Simulation summary

Within r²SCAN+rVV10, Li2AmBr6 (space group P-31m) is found to have an americium 6d occupation number per atom of 2.2, an americium 5f occupation number per atom of 6.1, an occupied Am 5f band centre relative to the VBM of -1.32 eV, a bromine 4p occupation number per atom of 5.3 and an occupied Br 4p band centre relative to the VBM of -1.68 eV.
Hf4AlGeN2 (space group P-6m2) was studied in DFT (r2SCAN), where its germanium 4p occupation number per atom equals 2.8, its centroid of the occupied Ge 4p PDOS (E_F = 0) equals -3.61 eV, its nitrogen 2p occupation number per atom equals 4.0 and its centroid of the occupied N 2p PDOS (E_F = 0) equals -5.98 eV.
Sc4PtSnO (space group Cmcm) was studied in DFT (r2SCAN), where its scandium 3d occupation number per atom equals 1.8, its centroid of the occupied Sc 3d PDOS (E_F = 0) equals -2.17 eV, its platinum 5d occupation number per atom equals 9.0, its centroid of the occupied Pt 5d PDOS (E_F = 0) equals -3.41 eV, its tin 5s occupation number per atom equals 1.4 and its centroid of the occupied Sn 5s PDOS (E_F = 0) equals -7.92 eV.
Within r²SCAN+rVV10, Cs5H3I2 (space group C2/m) is found to have a cesium 5p occupation number per atom of 6.0, an occupied Cs 5p band centre relative to the VBM of -8.36 eV, a hydrogen 1s occupation number per atom of 1.6, an occupied H 1s band centre relative to the VBM of -0.36 eV, an iodine 5p occupation number per atom of 5.7 and an occupied I 5p band centre relative to the VBM of -2.10 eV.
Within DFT (r2SCAN), YPd6Cu6 (space group Immm) is found to have an yttrium 4d occupation number per atom of 1.9, a centroid of the occupied Y 4d PDOS (E_F = 0) of -3.11 eV, a palladium 4d occupation number per atom of 9.4, a centroid of the occupied Pd 4d PDOS (E_F = 0) of -2.76 eV, a copper 3d occupation number per atom of 9.8 and a centroid of the occupied Cu 3d PDOS (E_F = 0) of -2.70 eV.
Within DFT (r2SCAN), Cu2ZrTeSeS (space group C2/m) is found to have a copper 3d occupation number per atom of 9.7, a centroid of the occupied Cu 3d PDOS (E_F = 0) of -3.00 eV, a zirconium 4d occupation number per atom of 2.8, a centroid of the occupied Zr 4d PDOS (E_F = 0) of -3.56 eV, a tellurium 5s occupation number per atom of 1.8 and a centroid of the occupied Te 5s PDOS (E_F = 0) of -11.52 eV.
CrB-type niobium monoboride was studied in DFT (r2SCAN), where its niobium 4d occupation number per atom equals 4.1, its centroid of the occupied Nb 4d PDOS (E_F = 0) equals -3.07 eV, its boron 2p occupation number per atom equals 2.5 and its centroid of the occupied B 2p PDOS (E_F = 0) equals -4.32 eV.
Within DFT (r2SCAN), La5ZnSn3 (space group P63/mcm) is found to have a tin 5s occupation number per atom of 1.4, a centroid of the occupied Sn 5s PDOS (E_F = 0) of -6.84 eV, a tin 5p occupation number per atom of 3.0 and a centroid of the occupied Sn 5p PDOS (E_F = 0) of -1.50 eV.
HfZr2Mn8Al (space group P3m1) was studied in DFT (r2SCAN), where its hafnium 5d occupation number per atom equals 3.2, its centroid of the occupied Hf 5d PDOS (E_F = 0) equals -2.06 eV, its zirconium 4d occupation number per atom equals 3.3, its centroid of the occupied Zr 4d PDOS (E_F = 0) equals -1.77 eV, its manganese 3d occupation number per atom equals 5.7 and its centroid of the occupied Mn 3d PDOS (E_F = 0) equals -2.74 eV.
Within DFT (r2SCAN), ZrPdPtZn (space group F-43m) is found to have a zinc 3d occupation number per atom of 10 and a centroid of the occupied Zn 3d PDOS (E_F = 0) of -7.39 eV.
Within DFT (r2SCAN), Sc6MgAl (space group P4/mmm) is found to have a scandium 3d occupation number per atom of 1.9, a centroid of the occupied Sc 3d PDOS (E_F = 0) of -0.93 eV, an aluminum 3p occupation number per atom of 2.9 and a centroid of the occupied Al 3p PDOS (E_F = 0) of -1.78 eV.
(Cl3)(AsF6) (space group P21/c) was studied in r²SCAN+rVV10, where its arsenic 4s occupation number per atom equals 0.6, its occupied As 4s band centre relative to the VBM equals -9.60 eV, its arsenic 4p occupation number per atom equals 0.9, its occupied As 4p band centre relative to the VBM equals -5.75 eV, its chlorine 3p occupation number per atom equals 4.5 and its occupied Cl 3p band centre relative to the VBM equals -2.84 eV.